Simulation summary

We ran PBEsol on substitutional sulfur on the nitrogen site (S_N) (site 2 of 6) in Hf4Ti3CN6 in R3m, no. 160 (16.7% S substitution) and found that its average DOS within approximately ±0.4 eV of the Fermi level is 0.380 states/eV per atom.

We ran PBEsol on substitutional ruthenium on the hafnium site (Ru_Hf) in HfGeO4 in I4_1/a, no. 88 (1 out of 4) (remark: doubtful) and found that its calculated largest gap near E_F is 0.682 eV.